DFT results

DFT-r2SCAN run on Li-substituted polar orthorhombic Hf0.5Zr0.5O2 with Li on 6.25% of cation sites and 4.69% of the O sites vacant to compensate it, stress-free, one Hf15Zr15Li2O61 SQS, monodomain, 1 = long axis, 3 = polarization direction with fluorite as the nonpolar reference (remark: not checked against measurements; the polar phase is strongly distorted) finished: piezoelectric stress constant e31 = 0.79 C m⁻², piezoelectric stress constant e32 = -1.20 C m⁻², piezoelectric stress constant e15 = 0.17 C m⁻², piezoelectric stress constant e24 = 0.85 C m⁻²
DFT-PBEsol run on Sc-substituted polar orthorhombic ZrO2 with Sc on 12.5% of cation sites and 3.12% of the O sites vacant to compensate it, (001) film, 0% biaxial strain, Zr28Sc4O62 SQS cell, single domain, axis 1 = long axis, axis 3 ∥ P (fluorite reference) (remark: not checked against measurements) finished: piezoelectric stress constant e31 = 1.07 C m⁻², piezoelectric stress constant e32 = -1.44 C m⁻², piezoelectric stress constant e15 = 0.07 C m⁻², piezoelectric stress constant e24 = 0.88 C m⁻²
DFT-r2SCAN run on wurtzite ZnO with Na on 25% of the cation sites and In on 25% of the cation sites, stress-free, one quasi-random Zn24Na12In12O48 cell, single domain (remark: not checked against measurements) finished: piezoelectric stress constant e31 = -0.37 C m⁻², piezoelectric stress constant e15 = -0.78 C m⁻², e31,eff of a substrate-clamped thin film = -3.21 C m⁻²
DFT (LDA) run on polar o-Hf0.5Zr0.5O2 co-doped on the cation sublattice with Ga (6.25%) and P (6.25%), stress-free, one Hf14Zr14Ga2P2O64 SQS, monodomain, 1 = long axis, 3 = polarization direction with fluorite as the nonpolar reference (remark: not checked against measurements) finished: piezoelectric stress constant e31 = -0.85 C m⁻², piezoelectric stress constant e32 = -1.14 C m⁻², piezoelectric stress constant e15 = -0.01 C m⁻², piezoelectric stress constant e24 = 0.78 C m⁻²
DFT-PBEsol run on Pca21-phase Hf0.5Zr0.5O2 doped with 12.5% La and 6.25% Ti (cation-site basis) and containing 3.12% compensating O vacancies (O-site basis), stress-free, one Hf13Zr13La4Ti2O62 SQS, monodomain, 1 = long axis, 3 = polarization direction with fluorite as the nonpolar reference (remark: not checked against measurements) finished: piezoelectric stress constant e31 = 0.55 C m⁻², piezoelectric stress constant e32 = -0.37 C m⁻², piezoelectric stress constant e15 = 0.23 C m⁻², piezoelectric stress constant e24 = 0.81 C m⁻²